DFT results

When LiAg3 [Pm-3m] (fixed PtAg3 cell) is calculated with r²SCAN (remark: doubtful), the average DOS within approximately ±0.2 eV of the Fermi level is 0.323 states/eV per atom and the mean Fermi velocity ⟨vF⟩ is 10.11 10⁵ m/s. We ran r²SCAN+SOC on Hf3TaC2N2 [P4/mmm] and found that its average DOS within approximately ±0.2 eV of the Fermi level is 0.274 states/eV per atom. We ran LDA on CaAg2Ge2 [I4/mmm] (uniaxially strained by -1% along [110]) and found that its average DOS within approximately ±0.2 eV of the Fermi level is 0.302 states/eV per atom. When MgLuZn [P-62m] is calculated with r²SCAN-L, the average DOS within approximately ±0.2 eV of the Fermi level is 0.621 states/eV per atom. When CaAu2As2 [I4/mmm] is calculated with WC, the average DOS within approximately ±0.2 eV of the Fermi level is 0.318 states/eV per atom. When InAl2NSb2 [Imm2] is calculated with AM05+SOC, the average DOS within approximately ±0.2 eV of the Fermi level is 0.082 states/eV per atom. We ran LDA on Mg3PtAu2 [P4/mmm] and found that its average DOS within approximately ±0.2 eV of the Fermi level is 0.296 states/eV per atom. We ran MS2 on Sr2PdAg [P4/mmm] and found that its average DOS within approximately ±0.2 eV of the Fermi level is 0.484 states/eV per atom and its mean Fermi velocity ⟨vF⟩ is 5.829 10⁵ m/s.